First-principles data

Boltzmann equation in r2SCAN, with Rh's mass set to 27 run on RhBO3 [No. 176], temperature: 300, mass of: Rh, mass: 27.0 finished: relative coherence contribution to the lattice thermal conductivity at 300 K (BTE, r2SCAN, one element's mass changed) = 0.00 %, four-phonon contribution to the total scattering rate of heat-carrying phonons at 300 K with one element's mass modified (BTE, r2SCAN) = 8.0 %, mean free path above which phonons carry half of the heat at 300 K (Boltzmann transport equation, r²SCAN, altered mass for one element) = 103.7 nm, κ_L along a at 300 K (BTE, r2SCAN, one element's mass modified) = 41.74 W/(m·K), b-direction κ_ph at 300 K from the Peierls–Boltzmann equation at the r²SCAN level, with one element assigned a different atomic mass = 41.74 W/(m·K), phonon thermal conductivity in the c direction at 300 K from the BTE with r2SCAN force constants and one element assigned a different mass = 64.62 W/(m·K)
Boltzmann equation in r2SCAN+rVV10, with S's mass set to 20 run on ZnGa4P4S [No. 160], temperature: 300, mass of: S, mass: 20.0 finished: relative coherence contribution to the lattice thermal conductivity at 300 K (BTE, r2SCAN, one element's mass changed) = 0.42 %, four-phonon contribution to the total scattering rate of heat-carrying phonons at 300 K with one element's mass modified (BTE, r2SCAN) = 12.1 %, mean free path above which phonons carry half of the heat at 300 K (Boltzmann transport equation, r²SCAN, altered mass for one element) = 317.0 nm, κ_L along a at 300 K (BTE, r2SCAN, one element's mass modified) = 42.90 W/(m·K), b-direction κ_ph at 300 K from the Peierls–Boltzmann equation at the r²SCAN level, with one element assigned a different atomic mass = 42.90 W/(m·K), phonon thermal conductivity in the c direction at 300 K from the BTE with r2SCAN force constants and one element assigned a different mass = 34.12 W/(m·K)
Boltzmann equation in r2SCAN+rVV10, with Ga's mass set to 114.8 run on InGaSe2 [No. 187], temperature: 300, mass of: Ga, mass: 114.8 finished: relative coherence contribution to the lattice thermal conductivity at 300 K (BTE, r2SCAN, one element's mass changed) = 0.36 %, four-phonon contribution to the total scattering rate of heat-carrying phonons at 300 K with one element's mass modified (BTE, r2SCAN) = 12.3 %, mean free path above which phonons carry half of the heat at 300 K (Boltzmann transport equation, r²SCAN, altered mass for one element) = 85.6 nm, κ_L along a at 300 K (BTE, r2SCAN, one element's mass modified) = 12.99 W/(m·K), b-direction κ_ph at 300 K from the Peierls–Boltzmann equation at the r²SCAN level, with one element assigned a different atomic mass = 12.99 W/(m·K), phonon thermal conductivity in the c direction at 300 K from the BTE with r2SCAN force constants and one element assigned a different mass = 0.94 W/(m·K)
Boltzmann equation in r2SCAN, with Be's mass set to 28.1 run on chalcopyrite BeSiN2, temperature: 300, mass of: Be, mass: 28.1 finished: relative coherence contribution to the lattice thermal conductivity at 300 K (BTE, r2SCAN, one element's mass changed) = 0.44 %, four-phonon contribution to the total scattering rate of heat-carrying phonons at 300 K with one element's mass modified (BTE, r2SCAN) = 2.0 %, mean free path above which phonons carry half of the heat at 300 K (Boltzmann transport equation, r²SCAN, altered mass for one element) = 147.7 nm, κ_L along a at 300 K (BTE, r2SCAN, one element's mass modified) = 93.89 W/(m·K), b-direction κ_ph at 300 K from the Peierls–Boltzmann equation at the r²SCAN level, with one element assigned a different atomic mass = 93.89 W/(m·K), phonon thermal conductivity in the c direction at 300 K from the BTE with r2SCAN force constants and one element assigned a different mass = 111.63 W/(m·K)